Ca3Ga2Ge4 (space group C2/m)
functional: PBEsol
bulk elastic modulus: 54 GPa

Cd3STe2 (space group P3m1)
functional: r2SCAN+D3(BJ)-ATM
volume per atom: 31.3 Å³/atom

Ti$_2$Nb$_3$Ge$_3$ (space group P6$_3$/mcm), Sc$_\text{Ti}$, 1 of 8 replaced
functional: r2SCAN
remark: doubtful: the cells may differ in a second way, such as a distortion that only some of them made, so their differences needn't come from the stated change
lattice constant c: 5.216 Å
ΔV/V (per-atom volumes): 1.292 %

cubic Sc$_2$O$_3$ (space group Ia$\bar{3}$), Y$_\text{Sc}$ (site 2 of 2), 1 of 16 replaced
functional: HSE06
cell parameter a: 9.874 Å
average distance from the dopant site to its 6 nearest neighbors: 2.225 Å
ΔV/V (per-atom volumes): 1.515 %

Rb2PdH4 (space group I4/mmm)
functional: r2SCAN
elastic stiffness c44: 6.74 GPa
ν$_{VRH}$: 0.298
v$_L$ (polycrystal): 2.724 km/s
transverse acoustic velocity v$_T$ in polycrystalline form: 1.461 km/s
elastic-constant Debye temperature T$_D$: 175.3 K

Sc3Ir2In3 (space group P-62m), neutral In vacancy, 24-atom cell
functional: r2SCAN
DOS within ~0.4 eV of E$_F$: 0.598 states/eV per atom

ScSbSe$_3$ (space group P2$_1$/m), freestanding sheet, 2-layer
functional: r2SCAN+D3(BJ)
electron affinity: 4.57 eV

Y$_3$Ru$_2$Au (110) surface (space group P4/mmm), film thickness 7.2 Å
functional: PBEsol
vacuum work function: 3.74 eV

IrAu8 (space group I4/mmm)
functional: r2SCAN+SOC
DOS within ~0.2 eV of E$_F$: 0.530 states/eV per atom

Ga$_6$Al$_4$As$_5$P$_3$Sb$_2$ (space group C2)
functional: r2SCAN
electron effective mass m*: 0.13 m_0

Ga4Al4TeSe7 (space group P3m1), Hg substituting for Ga (site 2 of 4), 1 in 16
functional: r2SCAN+D3(BJ)
remark: doubtful: the moment doesn't fit the electron count, so bands are partly filled on this k-mesh
calculated widest DOS gap near the Fermi level E$_F$: 1.011 eV
calculated HOMO-LUMO gap: 0.000 eV

Rb$_4$SSe (space group R$\bar{3}$m)
functional: r2SCAN+D3(BJ)-ATM
calculated widest DOS gap near the Fermi level E$_F$: 2.289 eV
calculated HOMO-LUMO gap: 2.289 eV